First-principles data

DFT-LDA predicts that tetragonal CsMg₄As₃ [#123] has a conduction-band effective mass of 0.31 mₑ.
r2SCAN meta-GGA predicts that rhombohedral Pt₃Sn₂Pb [#155] has a V/N of 20.9 Å³ per atom.
DFT-LDA gives hexagonal Ta₂NbN₃ [#194] an average DOS within approximately ±0.4 eV of the Fermi level of 0.266 states/eV per atom.
DFT (PBEsol) gives monoclinic Sr₂CdAgIn₂ [#8] an average DOS within approximately ±0.4 eV of the Fermi level of 0.470 states/eV per atom, an ω_max(Γ) of the simulation cell of 151.5 1/cm and a SrAgIn–SrCdIn mixing energy (Imm2 endmembers as reference) of -4.148 meV atom⁻¹.
DFT (PBEsol) predicts that SrGeF6 [Fm-3m] (+1.2% biaxial strain in the (111) plane) has a static dielectric constant κ of 4.7.
r2SCAN meta-GGA predicts that TiPt2 [Immm] has a crystal density of 15.91 g cm⁻³, an average nearest-neighbour interatomic distance of 2.722 Å, a length of lattice vector a of 2.838 Å, a b of 3.737 Å, a c-axis length of 8.624 Å and an avg. NN distance at the Ti site (12 neighbors) of 2.776 Å.
HSE06 hybrid DFT predicts that Ba2V2Se2OF2 [I4/mmm] (remark: not the ground state) has a ΔHf of -2.67 eV atom⁻¹.
HISS gives monoclinic La₄Pt [#10] (remark: doubtful: it relaxed to a cell whose proportions differ from the given one's by over 8%) a theoretical energy band gap of 0.00 eV.
HSEsol predicts that monoclinic Ta₂VFeCo₂ [#12] has a theoretical energy band gap of 0.00 eV.
DFT (PBEsol) predicts that tetragonal BaWS₄ [#88] has a ΔHf of -1.03 eV atom⁻¹.
SevenNet-l3i5 (machine-learned potential) gives monoclinic PbBiO₂F [#11] a wavenumber of the lowest-lying optical phonon at the Brillouin zone centre (negative if imaginary) of 55.15 1/cm.
MACE-MPA-0 (machine-learned potential) gives tetragonal Ni₆Ga₄MgAl [#139] an incompressibility of 143 GPa.
PET-OMat-S (machine-learned potential) gives tetragonal B₂NP [#115] a wavenumber of the lowest-lying optical phonon at the Brillouin zone centre (negative if imaginary) of 254.3 1/cm.
rev-vdW-DF2 gives orthorhombic Li₂GeSe₃ [#44] a V/N of 23.9 Å³ per atom.
rev-vdW-DF2 predicts that cubic AgZnGe [#216] has a V/N of 19.8 Å³ per atom.
DFT (PBEsol) predicts that corundum-type V2O3 [R-3c] (+1.6% uniaxial strain along [0001]) (remark: doubtful; without LO-TO splitting) has a highest phonon wavenumber at q = 0 (without LO–TO splitting) of 623 1/cm.
DFT (PBEsol) gives orthorhombic CaLaPdZn [#38] a resistivity ρ at 300 K of 53.3 μΩ-cm.
r2SCAN meta-GGA predicts that orthorhombic Au₂Ni₃AgIn₂ [#21] has a wavenumber of the lowest-lying optical phonon at the Brillouin zone centre (negative if imaginary) of 41.37 1/cm.
DFT (PBEsol) gives tetragonal HfPt₂Au [#139] (-1% isotropic strain within the (001) plane) a V/N of 16.2 Å³ per atom.
HSE06 hybrid DFT predicts that cubic TiNi₄Ga [#216] (remark: doubtful: it includes the strain energy of another functional's geometry) has a ΔHf of -0.25 eV atom⁻¹.
HSE06 hybrid DFT predicts that orthorhombic Nb₂Ir₃Pt₃ [#69] has an average DOS within approximately ±0.4 eV of the Fermi level of 0.388 states/eV per atom, a polycrystalline shear modulus in the Voigt-Reuss-Hill approximation of 163.7 GPa, a VRH Young's modulus of 419.1 GPa, an ω_max(Γ) of the simulation cell of 201.1 1/cm, a NbIr₃–NbPt₃ mixing energy (Pm-3m endmembers as reference) of -0.472 meV atom⁻¹ and a νH of 0.281.
HSE06 hybrid DFT gives hexagonal InTi₅ [#187] (under 10 GPa pressure) a wavenumber of the lowest-lying optical phonon at the Brillouin zone centre (negative if imaginary) of 71.56 1/cm.
TASK predicts that Ga4NAs2Sb [I-42m] (at 1 GPa) has a theoretical energy band gap of 1.02 eV.
PET-MAD-S 1.6 (machine-learned potential) predicts that TiNbZn2 [P4/mmm] has a ΔHf of -0.21 eV atom⁻¹.